Calculated properties

Task: estimate the PBEsol result for rhombohedral Ca₂AuP (calcium gold phosphide) in R3m.
Answer: volume per atom 25.9 Å³ per atom

Q: What does r2SCAN give for orthorhombic Ag₂B (silver boride) in Pnnm (remark: doubtful: it relaxed to a cell whose proportions differ from the given one's by over 8%)?
A: The volume per atom is 15.2 Å³ per atom.